| crystal | case | theory | shortest bond from adsorbate O to surface Mo [Å] | shortest bond from adsorbate C to surface Mo [Å] | largest change in C-O bond length on adsorption [Å] | largest change in C-C bond length on adsorption [Å] | largest change in C-F bond length on adsorption [Å] |
|---|---|---|---|---|---|---|---|
| adsorbed CF3COOH on bare Mo(110) | molecularly adsorbed at 0.89 per nm² | r2SCAN+rVV10 | 2.15 | 2.21 | 0.214 | -0.022 | 0.016 |